First-principles data

* In2H2FBr3 in P3m1: MVS directionally averaged hole effective mass (harmonic mean) 2.128 m0